First-principles data

Formula	Case	Method	Remark	Segregation energy relative to a substitutional site in bulk Cu (negative = favorable segregation) [eV]
Al segregated at the Σ3 (112)[1-10] symmetric tilt grain boundary in fcc Cu	replacing copper 3.2 Å from the grain-boundary plane, one solute atom for every 0.63 nm²	r2SCAN	this method missed its lab check	-0.02